Q: What does r2SCAN+rVV10 give for monoclinic Rb5Sc3Mo2S10 (C2/m, #12)?
A: The largest local moment is 1.61 μ_B.

Q: What does DFT-PBE give for tetragonal zinc manganite (I41/a, #88)?
A: The largest local moment is 3.09 μ_B, the magnetization is 0.00 T and the E(lowest non-FM order) − E(FM) is -72.2 meV per magnetic atom.

Q: What does r2SCAN+U give for monoclinic La3FeO5 (Pm, #6)?
A: The largest local moment is 2.70 μ_B, the magnetization is 0.00 T and the E(lowest non-FM order) − E(FM) is -12 meV per magnetic atom.

Task: estimate the DFT-r2SCAN result for tetragonal CaMnFeGe2 (I-4m2, #119).
Answer: largest local moment 3.49 μ_B, magnetization 0.00 T, magnitude of the spin polarisation P at the Fermi energy 0.0 % and E(lowest non-FM order) − E(FM) -73 meV per magnetic atom

Task: estimate the DFT-r2SCAN result for orthorhombic VWN2 (Pbcm, #57).
Answer: largest local moment 1.91 μ_B and magnetization 0.00 T

Measurements on Sr2FeMoO6 (tetragonal double perovskite, I4/m) find a saturation magnetisation of 0.251 T (298 K).
Task: estimate the r2SCAN+U result for monoclinic SFMO (P21/c, #14).
Answer: largest local moment 3.55 μ_B, magnetization 0.37 T and E(lowest non-FM order) − E(FM) 1 meV per magnetic atom

Task: estimate the DFT-r2SCAN result for monoclinic YOsO4 (P2/c, #13).
Answer: largest local moment 1.15 μ_B, magnetization 0.00 T and E(lowest non-FM order) − E(FM) -205 meV per magnetic atom

Q: What does r2SCAN+U give for Sr2CuTiO5 (P4mm)?
A: The largest local moment is 0.48 μ_B, the magnetization is 0.00 T and the E(lowest non-FM order) − E(FM) is -46 meV per magnetic atom.

Task: estimate the DFT-r2SCAN result for tetragonal GdTl (P4/mmm, #123).
Answer: largest local moment 7.45 μ_B, magnetization 0.00 T, magnitude of the spin polarisation P at the Fermi energy 0.0 % and E(lowest non-FM order) − E(FM) -37 meV per magnetic atom

Task: estimate the DFT-r2SCAN result for Fe3Cl8 (P1).
Answer: largest local moment 3.71 μ_B, magnetization 0.26 T and E(lowest non-FM order) − E(FM) -72 meV per magnetic atom

Q: What does r2SCAN+U give for orthorhombic BaFeO2 (Fmm2, #42)?
A: The largest local moment is 3.32 μ_B, the magnetization is 0.00 T and the E(lowest non-FM order) − E(FM) is -77 meV per magnetic atom.

Task: estimate the r2SCAN+U result for tetragonal MnW2O6 (P42/mnm, #136).
Answer: largest local moment 3.91 μ_B, magnetization 0.00 T and E(lowest non-FM order) − E(FM) -3 meV per magnetic atom

Q: What does DFT-r2SCAN give for Na2FeON (I212121)?
A: The largest local moment is 3.31 μ_B, the magnetization is 0.00 T and the E(lowest non-FM order) − E(FM) is -562 meV per magnetic atom.

Experiment gives MnS2 (pyrite, Pa-3) an ordered moment of 5 μB (for Mn).
Q: What does DFT-PBE give for cubic manganese disulfide (Pa-3, #205)?
A: The largest local moment is 1.05 μ_B, the magnetization is 0.28 T, the magnitude of the spin polarisation P at the Fermi energy is 86 % and the E(lowest non-FM order) − E(FM) is 7 meV per magnetic atom.

Task: estimate the DFT-PBE result for cubic YHfFe4 (F-43m, #216).
Answer: largest local moment 1.97 μ_B, magnetization 0.82 T, magnitude of the spin polarisation P at the Fermi energy 3 % and E(lowest non-FM order) − E(FM) 102 meV per magnetic atom

Task: estimate the DFT-r2SCAN result for Ba2EuTaO6 (I4/m) (remark: the magnetic order is undecided).
Answer: largest local moment 5.92 μ_B, magnetization 0.45 T and E(lowest non-FM order) − E(FM) 1 meV per magnetic atom